{"compound": "Pb₄SnSe₂Te₃ (0 1 0) surface", "space_group": "Imm2, no. 44", "system": "9.5 Å thick film", "method": "HISS", "computed smallest direct gap [eV]": 1.327}
{"compound": "Ta₂MoCo₉", "space_group": "P-3m1, no. 164", "method": "r2SCAN+rVV10", "formation energy [eV/atom]": 0.00}
{"compound": "KLi₆IrO₆", "space_group": "R-3m, no. 166", "system": "neutral Ir(Li), periodic cell with 28 atoms", "method": "OFR2", "remark": "doubtful: the run may have ended in a false, metastable or unconverged electronic or spin state", "density of states within about 0.4 eV of the Fermi level [states/eV per atom]": 0.347, "spin polarisation near the Fermi level [%]": -11.37, "net spin moment of the cell [μB]": 0.845, "largest spin moment on one atom [μB]": 0.295}
{"compound": "GeSSe", "space_group": "P2₁/c, no. 14", "method": "SCAN+rVV10", "electron effective mass [m_e]": 0.72}
{"compound": "Sr3GeO", "space_group": "Pnma", "method": "PBEsol", "hole mass (harmonic mean over directions) [m_e]": 0.132}
{"compound": "BaTiO₃", "space_group": "C222₁, no. 20", "system": "Sb(Ti) (site 2 of 2), 1 out of 6", "method": "vdW-DF-C09", "remark": "doubtful: it includes the strain energy of another functional's geometry", "substitution energy [eV]": 7.26}
{"compound": "K₂CdO₂ (0 1 0) surface", "space_group": "Pbcn, no. 60", "system": "12.3 Å thick film", "method": "PBEsol", "ionization potential [eV]": 3.53}
{"compound": "Y₄ScSe₇", "space_group": "Cm, no. 8", "method": "r2SCAN", "density of states within about 0.4 eV of the Fermi level [states/eV per atom]": 0.221}
{"compound": "CaAg₂GeSi", "space_group": "I4mm, no. 107", "method": "r2SCAN+SOC", "density of states within about 0.4 eV of the Fermi level [states/eV per atom]": 0.297}
{"compound": "gamma-Ni₂SiO₄", "system": "Pt(Ni), 1 out of 8", "method": "BLYP", "net spin moment of the cell [μB]": 13.99, "largest spin moment on one atom [μB]": 1.570}
{"compound": "Ba₄SnF₁₀ (1 0 1) surface", "space_group": "I4/m, no. 87", "system": "10.3 Å thick film", "method": "SevenNet-l3i5 (machine-learned potential)", "surface energy [J/m2]": 0.44}
{"compound": "TiMn₂Al (1 1 0) surface", "space_group": "Fm-3m, no. 225", "system": "4.2 Å thick film", "method": "r2SCAN", "remark": "doubtful", "mean distance to the nearest neighbour [Å]": 2.580, "distance between the film's outermost nuclei [Å]": 2.650, "shortest distance between two atoms [Å]": 2.576}
{"compound": "SnGe₅", "space_group": "P2₁/m, no. 11", "system": "Si(Sn), 1 out of 8", "method": "optB88-vdW", "remark": "doubtful: it includes the strain energy of another functional's geometry", "substitution energy [eV]": 0.02}
{"compound": "TiTa2Ru4Al", "space_group": "R-3m", "system": "(11-20) surface, 8.7 Å film", "method": "r2SCAN", "work function [eV]": 4.64}
{"compound": "WMnNi2", "space_group": "I4/mmm", "method": "PBEsol", "longitudinal speed of sound in a polycrystal [km/s]": 5.678, "transverse speed of sound in a polycrystal [km/s]": 2.993, "elastic Debye temperature [K]": 438.5}
{"compound": "ordered Mg₀.₂₅Zn₀.₇₅O (1 0 0) surface", "space_group": "I4/mmm, no. 139", "system": "4.3 Å thick film", "method": "rigid-ion Morse (force field)", "surface energy [J/m2]": 1.02}
{"compound": "Ca₂W₂N₅ (1 1 0) surface", "space_group": "C2/m, no. 12", "system": "14.0 Å thick film", "method": "optB88-vdW", "electron affinity [eV]": 2.11}
{"compound": "Ca₂Hf₂Ge₂O₉Cl", "space_group": "P1, no. 1", "system": "intermediate pair configuration", "method": "r2SCAN", "remark": "doubtful", "interaction energy of the pair (negative for attraction) [eV]": -2.960}
{"compound": "LiTlSe₂", "space_group": "I-42d, no. 122", "method": "PBEsol", "computed band gap [eV]": 0.84}
{"compound": "Hf3PtCu2Zn3", "space_group": "P-62m", "method": "PET-MAD-S 1.6 (machine-learned potential)", "remark": "doubtful: it relaxed to a cell whose proportions differ from the given one's by over 8%", "volume [Å³/atom]": 16.2}
{"compound": "Ti2InN", "space_group": "P63/mmc", "system": "Cr substituting for Ti, 1 in 16", "method": "PBEsol", "lattice constant a [Å]": 3.044, "lattice constant c [Å]": 13.85, "mean distance from the doped site to its 3 nearest neighbours [Å]": 2.037, "change in volume per atom [%]": -0.837}
{"compound": "cementite-type Cr₃C (0 1 0) surface", "system": "9.9 Å thick film", "method": "PET-OMat-S (machine-learned potential)", "surface energy [J/m2]": 3.23}
{"compound": "Ru₂CoNi₃Al₆", "space_group": "P4mm, no. 99", "system": "neutral Al(Ni) (next to 8 Al, 5 Ni and 1 Ru), 48-atom host supercell, chemical potentials taken from the elemental phases", "method": "r2SCAN+rVV10", "formation energy [eV]": 1.55}
{"compound": "TaWMoSe6", "space_group": "Cm", "system": "neutral Se vacancy (site 1 of 6), 27-atom cell", "method": "LDA", "density of states within about 0.4 eV of the Fermi level [states/eV per atom]": 0.426}
{"compound": "TlCl (0 0 1) surface", "space_group": "Fm-3m, no. 225", "system": "12.7 Å thick film", "method": "TM", "surface energy [J/m2]": 0.08}
{"compound": "BiSbSe₃", "space_group": "Pmn2₁, no. 31", "system": "2D sheet, 3 ML", "method": "r2SCAN+D3(BJ)", "remark": "doubtful", "ionization potential [eV]": 5.09}
{"compound": "Ti₆IrCo (1 0 0) surface", "space_group": "I4/mmm, no. 139", "system": "6.4 Å thick film", "method": "r2SCAN", "remark": "doubtful", "work function [eV]": 4.23}
{"compound": "CaSn₂Sb", "space_group": "P4/mmm, no. 123", "system": "neutral Oᵢ, periodic cell with 32 atoms", "method": "r2SCAN", "largest shift of a host atom [Å]": 0.419}
{"compound": "Pd₅Cu₂Sb", "space_group": "Fmmm, no. 69", "system": "Mn(Cu), 1 out of 8", "method": "r2SCAN", "density of states within about 0.4 eV of the Fermi level [states/eV per atom]": 0.445, "spin polarisation near the Fermi level [%]": 1.52, "net spin moment of the cell [μB]": 4.843, "largest spin moment on one atom [μB]": 4.234}
{"compound": "PdAuIn₄", "space_group": "P4/mmm, no. 123", "system": "neutral Au(Pd), periodic cell with 24 atoms", "method": "HSE06", "density of states within about 0.4 eV of the Fermi level [states/eV per atom]": 0.308}
{"compound": "HfNb₂VN₄", "space_group": "P3m1, no. 156", "system": "neutral Vac(N) (next to 3 Hf and 3 Nb), periodic cell with 32 atoms", "method": "WC", "density of states within about 0.4 eV of the Fermi level [states/eV per atom]": 0.397}
{"compound": "Gd2O3", "system": "(11-20) film, about 7 Å thick, with Ga for the outermost Gd", "method": "PBEsol+SOC", "magnetic moment [μB/atom]": 1.39}